PET-OMat-S (machine-learned potential) predicts that MnNi4Ga3 (space group #166) (remark: without LO-TO splitting) has a highest phonon wavenumber at q = 0 (without LO–TO splitting) of 235 cm-1.
hybrid DFT (HSE06) predicts that Hg7Se2Te5 (space group #160) has a volume of 34 Å³ per atom.
PET-MAD-S 1.6 (machine-learned potential) gives Zn2SnTe2Se2 (space group #3) a polycrystalline shear modulus in the Voigt-Reuss-Hill approximation of 21.14 GPa, an isotropic Young's modulus in the Voigt–Reuss–Hill (VRH) scheme of 53.42 GPa, a highest phonon frequency at q = 0 for the cell used in the calculation of 212.9 cm-1, a ΔH_mix relative to Zn2SnSe4 (P-42m) and Zn2SnTe4 (P-42m) of 12.78 meV per atom, a Poisson's ratio (Hill) of 0.263 and a speed of sound (longitudinal, polycrystalline) of 3.481 km/s.
DFT (PBEsol) gives Cs2SbO3F (space group #107) a c33 of 27.14 GPa, a c44 of 12.23 GPa, a Poisson's ratio (Hill) of 0.222, a speed of sound (longitudinal, polycrystalline) of 3.463 km/s, a transverse wave speed cT in a polycrystalline solid of 2.071 km/s and a Debye characteristic temperature from elastic data of 259.2 K.
DFT-LDA predicts that SrAlInSnO6 (space group #146) has a heat of formation of -2.6 eV per atom.
DFT (r2SCAN) predicts that ScIn2Ga2N5 (space group #44) has an electron effective mass m* of 0.17 m_e.
hybrid DFT (HSE06) gives RbNS3 (space group #160) (remark: doubtful: it relaxed to a cell whose proportions differ from the given one's by over 8%) a calculated direct band gap of 0.623 eV.
mBEEF predicts that RbK2Cl3 (space group #164) has a volume of 33 Å³ per atom.
DFT (PBEsol) gives Cd3SeTe2 (space group P63mc) (remark: without LO-TO splitting) a highest phonon wavenumber at q = 0 (without LO–TO splitting) of 189 cm-1.
hybrid DFT (HSE06) gives NiCu2 (space group #139) (-1.6% uniaxial strain along [110]) a density of states within about 0.2 eV of the Fermi energy of 0.360 states/eV per atom, an average Fermi velocity of 8.359 10⁵ m/s, a strain energy Es of 0.704 meV per atom and a tension-positive uniaxial stress of -1.224 GPa.
optB88-vdW gives GeSb2S2Te2 (space group #160) a c44 of 23.54 GPa and a Poisson's ratio (Hill) of 0.250.
HSEsol+SOC predicts that TaTi3CN (space group #8) has a calculated bandgap energy of 0.0 eV.
DFT (r2SCAN) gives CaInFeF6 (space group P312) a Debye characteristic temperature from elastic data of 208.2 K.
DFT (r2SCAN) predicts that Zn2Hg4Se5Te (space group #156) (+1% biaxial strain in the (10-10) plane) (remark: without LO-TO splitting) has a highest phonon wavenumber at q = 0 (without LO–TO splitting) of 213 cm-1.
DFT (PBEsol) gives Li2BeSnTe4 (space group #82) a bulk elastic modulus of 30 GPa.
hybrid DFT (HSE06) gives Ba2GaTaO6 (space group #123) a calculated direct band gap of 3.014 eV.